Simulation summary

[r²SCAN+rVV10] amorphous 35.1In₂O₃·48.6SnO₂·16.2GeO₂ (remark: a learned potential made the glass): density = 6.54 g/cm³